Calculated properties

compound, symmetry, case, theory, remark, result
Cd2InSbO2, I4/mmm, at 7.5 GPa, LDA, -, density of states within about 0.2 eV of the Fermi level 0.110 states/eV per atom
Al₂Sc₃N₅, C2/m, (100)-plane biaxial strain: +1.5%, PBEsol, -, volume 10.4 Å³ per atom
Sn₃Ag₁₂Sb, Pmm2, "-4.5% strain along [100], no Poisson relaxation", MACE-MPA-0 (machine-learned potential), -, "energy relative to the unstrained cell 12.43 meV/atom; uniaxial stress, positive in tension -4.975 GPa"
Ga₃Al₃P₂As₄, Cm, -, GFN1-xTB (tight binding), without LO-TO splitting, highest zone-center phonon 386 cm⁻¹
NaSr2SiI, P4mm, +1% uniaxial strain along [001], WC, -, calculated band gap 0.00 eV
mäkinenite (NiSe), -, -, LDA, doubtful: it includes the strain energy of another functional's geometry, energy relative to the P4/nmm structure -93.93 meV/atom
NbHfN₂, P-1, -, PET-MAD-S 1.6 (machine-learned potential), -, volume 11.3 Å³ per atom
half-Heusler ZrNiSn, F-43m, +2% biaxial strain in the (001) plane, PET-MAD-S 1.6 (machine-learned potential), -, lowest optical phonon at the zone centre (negative if imaginary) 178.6 cm⁻¹
MgCdZn2S4, Amm2, -, PBEsol, -, volume 21.4 Å³ per atom
SnSiGe₂, R3m, -, LAK, doubtful: it includes the strain energy of another functional's geometry, formation energy 0.13 eV per atom
β-Y₂Si₂O₇, -, "+1.5% strain along [010], no Poisson relaxation", PBE0@PBE, -, calculated band gap 7.27 eV
In₃As₂Sb, I-4m2, -, PBEsol, -, volume 30.3 Å³ per atom
Na3AlP2, C2/c, -, GLLB-SC, -, calculated band gap 3.43 eV
Zn₃CaO₄, R3m, -, revTPSS, -, calculated smallest direct gap 0.980 eV
calcite-type GaBO₃, -, -, HSE06@PBE, -, calculated band gap 5.55 eV
stannite-type ZnCu₂GeTe₄, -, (001)-plane biaxial strain: +1.6%, LDA, -, calculated band gap 0.00 eV